Calculated properties

wurtzite CdS, Sn substituting for S / DD-RSH-CAM (remark: this charge state isn't settled) / Sn–Cd nearest-neighbour bond length for charge 0 2.75 Å / displacement of Sn from the lattice site in charge state 0 0.05 Å / Sn–Cd nearest-neighbour bond length for charge -1 2.68 Å / displacement of Sn from the lattice site in charge state -1 0.07 Å
sphalerite-type CdTe, Sn substituting for Te / DD-RSH-CAM / Sn–Cd nearest-neighbour bond length for charge -1 2.70 Å / displacement of Sn from the lattice site in charge state -1 0.10 Å / Sn–Cd nearest-neighbour bond length for charge -2 2.67 Å / displacement of Sn from the lattice site in charge state -2 0.11 Å